r²SCAN+rVV10 predicts that SnHfO<sub>3</sub> in R-3 ((0001) in-plane biaxial strain of +3%) has a directionally averaged hole effective mass (harmonic mean) of 0.603 m₀, an E<sub>strain</sub> of 19.50 meV atom⁻¹ and an average of the two in-plane principal stresses (tension taken as positive) of 6.166 GPa.